First-principles data

Calculations on the initial uptake of SiH2I2 after the inhibitor (dimethylamino)trimethylsilane (100 Pa; a full layer wherever it stays) on Si(100)-(2×1), with one H on each dimer atom versus methylated amorphous SiO2 (a model of SiOCH), with 2.8 Si-CH3 and 1.4 OH per nm² (precursor at 10 Pa) with transition-state theory on rev-vdW-DF2//r2SCAN+rVV10 (no better than guessing on published processes) (remark: this method missed its lab check on sticking probabilities; first steps on ideal surfaces, not a film's selectivity; one patch of a glass that a learned potential made; the limits are for a further step that takes 1 s or no time; the slab may have a lower form; this approach missed its lab check on selectivity; uptake on H-terminated Si is rough; uptake on SiOCH may be too low) yield a lower bound for the base-10 logarithm of the ratio of uptake rates on H-passivated Si versus SiOCH at 250 °C of -1.4, a lower bound for the base-10 logarithm of the ratio of uptake rates on H-passivated Si versus SiOCH at 400 °C of -0.8, a lower bound for the base-10 logarithm of the ratio of uptake rates on H-passivated Si versus SiOCH at 550 °C of -0.5, a log₁₀ of the H-terminated Si to SiOCH uptake-rate ratio at 250 °C (upper limit) of 0.4, a log₁₀ of the H-terminated Si to SiOCH uptake-rate ratio at 400 °C (upper limit) of 0.6 and a log₁₀ of the H-terminated Si to SiOCH uptake-rate ratio at 550 °C (upper limit) of 0.7.